Calculated properties

C10H8CdCl2I2N2 in P21/c
functional: r²SCAN+rVV10
average electron effective mass: 7.70 m₀

C10H10N4O6Zn in P21/c
functional: r²SCAN+rVV10
average electron effective mass: 2.80 m₀

C15H11NO2S in P-1
functional: r²SCAN+rVV10
average electron effective mass: 9.20 m₀

Rb2In2Sb2O in C2/m
functional: r²SCAN+rVV10
average electron effective mass: 0.28 m₀

AuInSe2 in P42/m
functional: r²SCAN+rVV10
average electron effective mass: 0.72 m₀

MgFeB14 in Imma
functional: DFT-r2SCAN
average electron effective mass: 0.54 m₀

LaCoSeO6 in P312
functional: r²SCAN+U
average electron effective mass: 1.80 m₀

stannite Cu2ZnGeSe4 in I-42m
functional: HSE06 + spin-orbit coupling
average electron effective mass: 0.11 m₀